DFT results

FeBe$_{3}$ (P3m1) by r²SCAN -> bulk elastic modulus 127 GPa
β-PbF$_{2}$ by r²SCAN -> bulk elastic modulus 77 GPa [experiment: bulk modulus 61.1 GPa (cubic, 300 K)]
HfHg (Pm-3m) by r²SCAN -> bulk elastic modulus 128 GPa
Ni$_{3}$PtH (Pm$\bar{3}$m) by r²SCAN -> bulk elastic modulus 221 GPa